{"formula": "tetragonal MnCs3I5", "sg": "I4/mcm", "case": "neutral native cesium interstitial (Cs(i)), 36-atom supercell", "xc": "DFT (PBEsol)", "total spin magnetic moment of the cell [μ_B]": 19, "largest single-site spin moment (m_max) [μ_B]": 4.198}
{"formula": "cubic magnesium peroxide", "case": "substitutional antimony on the magnesium site (SbMg), 1 out of 16", "xc": "AM05", "total spin magnetic moment of the cell [μ_B]": 0.999, "largest single-site spin moment (m_max) [μ_B]": 0.065}
{"formula": "Rb2LiInF6", "sg": "Fm-3m", "case": "neutral Rb vacancy, 40-atom cell", "xc": "TASK", "total spin magnetic moment of the cell [μ_B]": 1, "largest single-site spin moment (m_max) [μ_B]": 0.045}
{"formula": "SrLa2HfO6", "sg": "R3", "case": "P substituting for O (next to 1 Hf, 2 La and 1 Sr), 1 in 18", "xc": "DFT (PBEsol)", "total spin magnetic moment of the cell [μ_B]": 1, "largest single-site spin moment (m_max) [μ_B]": 0.539}
{"formula": "alpha-cristobalite germanium dioxide", "case": "neutral germanium vacancy (VGe), 24-atom supercell", "xc": "DFT-LDA", "total spin magnetic moment of the cell [μ_B]": 4, "largest single-site spin moment (m_max) [μ_B]": 0.818}
{"formula": "MgMoN2", "sg": "P63/mmc", "case": "Er substituting for Mo, 1 in 8", "xc": "r2SCAN meta-GGA", "remark": "doubtful", "total spin magnetic moment of the cell [μ_B]": 3.597, "largest single-site spin moment (m_max) [μ_B]": 3.157}
{"formula": "calcium carbonate-IIIb", "case": "neutral calcium vacancy (VCa) (8-fold site), 40-atom supercell", "xc": "MS-B86bl", "total spin magnetic moment of the cell [μ_B]": 2, "largest single-site spin moment (m_max) [μ_B]": 0.252}
{"formula": "cubic CuPt7", "sg": "Fm-3m", "case": "substitutional nickel on the copper site (NiCu), 1 out of 4", "xc": "DFT-LDA", "remark": "doubtful", "total spin magnetic moment of the cell [μ_B]": 1.846}
{"formula": "monoclinic AlInMgO4", "sg": "Cm", "case": "substitutional cadmium on the aluminum site (CdAl) (4-fold site), 1 out of 4", "xc": "MVS", "total spin magnetic moment of the cell [μ_B]": 0.939, "largest single-site spin moment (m_max) [μ_B]": 0.140}
{"formula": "orthorhombic nickel orthovanadate", "sg": "Cmce", "case": "substitutional aluminum on the vanadium site (Al(V)), 1 out of 4", "xc": "r2SCAN meta-GGA", "total spin magnetic moment of the cell [μ_B]": 10, "largest single-site spin moment (m_max) [μ_B]": 1.619}
{"formula": "orthorhombic sodium triniobate", "sg": "Pmmn", "case": "substitutional nitrogen on the oxygen site (NO) (site 4 of 5), 1 out of 32", "xc": "DFT (PBEsol)", "total spin magnetic moment of the cell [μ_B]": 1, "largest single-site spin moment (m_max) [μ_B]": 0.613}
{"formula": "tetragonal HgCd2MgS4", "sg": "I-42m", "case": "substitutional silver on the magnesium site (AgMg), 1 out of 4", "xc": "DFT (PBEsol)", "remark": "doubtful", "total spin magnetic moment of the cell [μ_B]": 0.327, "largest single-site spin moment (m_max) [μ_B]": 0.059}
{"formula": "rutile SnO2", "sg": "P42/mnm", "case": "Zn substituting for Sn, 1 in 8", "xc": "LDA+U", "remark": "doubtful: a missing or small moment may come from starting with too little spin, or none", "total spin magnetic moment of the cell [μ_B]": 0.000, "largest single-site spin moment (m_max) [μ_B]": 0.000}
{"formula": "stannite Cu2HgSnSe4", "sg": "I-42m", "case": "Be substituting for Sn, 1 in 4", "xc": "r2SCANh", "remark": "doubtful", "total spin magnetic moment of the cell [μ_B]": 0.243, "largest single-site spin moment (m_max) [μ_B]": 0.015}
{"formula": "zinc-blende ZnS", "case": "substitutional gold on the zinc site (AuZn), x_Au = 3.7%", "xc": "PBEsol+D3(BJ)", "remark": "doubtful", "total spin magnetic moment of the cell [μ_B]": 0.003, "largest single-site spin moment (m_max) [μ_B]": 0.001}
{"formula": "chalcopyrite copper gallium telluride", "case": "substitutional manganese on the copper site (MnCu), 1 out of 8", "xc": "r2SCAN+rVV10", "total spin magnetic moment of the cell [μ_B]": 4.074, "largest single-site spin moment (m_max) [μ_B]": 4.241}
{"formula": "orthorhombic Mo3WS4Te4", "sg": "Pmm2", "case": "neutral molybdenum-on-tellurium antisite defect (MoTe) (next to 3 Mo), 24-atom supercell", "xc": "rVV10", "total spin magnetic moment of the cell [μ_B]": 2, "largest single-site spin moment (m_max) [μ_B]": 1.335}
{"formula": "wolframite nickel tungstate", "case": "substitutional copper on the nickel site (CuNi), 1 out of 4", "xc": "mTASK", "total spin magnetic moment of the cell [μ_B]": 6.999, "largest single-site spin moment (m_max) [μ_B]": 1.716}
{"formula": "CsSrSbBr6", "sg": "P312", "case": "neutral Sb-on-Br antisite, 27-atom cell", "xc": "vdW-DF-cx", "total spin magnetic moment of the cell [μ_B]": 2, "largest single-site spin moment (m_max) [μ_B]": 1.680}
{"formula": "monoclinic TeOSe", "sg": "P21/m", "case": "substitutional antimony on the selenium site (SbSe), 1 out of 8", "xc": "r2SCAN+D3(BJ)", "total spin magnetic moment of the cell [μ_B]": 1, "largest single-site spin moment (m_max) [μ_B]": 0.399}
{"formula": "monoclinic Sr4PSbI2", "sg": "P2/m", "case": "substitutional tin on the antimony site (SnSb), 1 out of 4", "xc": "PBEsol+SOC", "total spin magnetic moment of the cell [μ_B]": 0.928, "largest single-site spin moment (m_max) [μ_B]": 0.227, "maximum on-site orbital magnetic moment (absolute value) [μ_B]": 0.009}
{"formula": "tetragonal LiNaPo", "sg": "P4/nmm", "case": "substitutional antimony on the polonium site (SbPo), 1 out of 8", "xc": "DFT-LDA", "remark": "doubtful", "total spin magnetic moment of the cell [μ_B]": 0.002, "largest single-site spin moment (m_max) [μ_B]": 0.001}
{"formula": "orthorhombic Al4N3P", "sg": "Cmc21", "case": "substitutional oxygen on the nitrogen site (ON) (site 1 of 2), 1 out of 18", "xc": "DFT (PBEsol)", "total spin magnetic moment of the cell [μ_B]": 1, "largest single-site spin moment (m_max) [μ_B]": 0.077}
{"formula": "monoclinic Zn4Cd3O7", "sg": "Cm", "case": "neutral cadmium vacancy (VCd) (site 1 of 3), 28-atom supercell", "xc": "DFT (PBEsol)", "remark": "doubtful: the moment doesn't fit the electron count, so bands are partly filled on this k-mesh", "total spin magnetic moment of the cell [μ_B]": 1.75, "largest single-site spin moment (m_max) [μ_B]": 0.307}
{"formula": "orthorhombic PdRb2P2", "sg": "Cmcm", "case": "neutral native phosphorus interstitial (P(i)), 30-atom supercell", "xc": "DFT (PBEsol)", "total spin magnetic moment of the cell [μ_B]": 1, "largest single-site spin moment (m_max) [μ_B]": 0.193}
{"formula": "ilmenite cadmium metastannate", "sg": "R-3", "case": "substitutional lutetium on the tin site (LuSn), 1 out of 8", "xc": "optB86b-vdW", "total spin magnetic moment of the cell [μ_B]": 0.999, "largest single-site spin moment (m_max) [μ_B]": 0.079}
{"formula": "15R-SiC", "sg": "R3m", "case": "Li substituting for Si (site 3 of 5), 1 in 35", "xc": "MS1", "total spin magnetic moment of the cell [μ_B]": 3, "largest single-site spin moment (m_max) [μ_B]": 0.290}
{"formula": "monoclinic Al2ScYN4", "sg": "P2/m", "case": "substitutional titanium on the scandium site (TiSc), 1 out of 4", "xc": "HSE06 hybrid DFT", "remark": "doubtful", "total spin magnetic moment of the cell [μ_B]": 0.000, "largest single-site spin moment (m_max) [μ_B]": 0.000}
{"formula": "tetragonal zirconium silicate", "sg": "I41/amd", "case": "substitutional carbon on the oxygen site (CO), 1 out of 24", "xc": "DFT (PBEsol)", "total spin magnetic moment of the cell [μ_B]": 2, "largest single-site spin moment (m_max) [μ_B]": 0.858}
{"formula": "NiAs-type barium oxide", "sg": "P63/mmc", "case": "substitutional tungsten on the barium site (WBa), 1 out of 18", "xc": "AM05", "remark": "doubtful: the moment doesn't fit the electron count, so bands are partly filled on this k-mesh", "total spin magnetic moment of the cell [μ_B]": 2.413, "largest single-site spin moment (m_max) [μ_B]": 1.356}
{"formula": "MnHfAs2O8", "sg": "I-4m2", "case": "neutral As vacancy (site 1 of 2), 36-atom cell", "xc": "mTASK", "remark": "not the ground state", "total spin magnetic moment of the cell [μ_B]": 10, "largest single-site spin moment (m_max) [μ_B]": 4.456}
{"formula": "LaScTl2Se4", "sg": "P2/m", "case": "Zn substituting for Tl (site 2 of 2), 1 in 8", "xc": "MS-B86bl", "total spin magnetic moment of the cell [μ_B]": 1, "largest single-site spin moment (m_max) [μ_B]": 0.238}